compound; symmetry; system; theory; result
La3O6Zn; Cmc2_1, #36; -; r²SCAN; magnetic moment per atom 0.10 Bohr magnetons per atom
AlH6Tb; R-3m, #166; -; r²SCAN; "crystal density 4.72 g/cm^3; energy relative to competing phases 29 meV per atom"
Cu3Pt2; R-3m, #166; (01-15)-oriented surface; r²SCAN; surface formation energy 1.66 J/m²
AuLaO3; Pbcm, #57; -; AMSET (on r2SCAN's bands); "μe in the photodiode 3.3 cm2/V·s; mobility μp of holes in the photodiode material 3.3 cm2/V·s"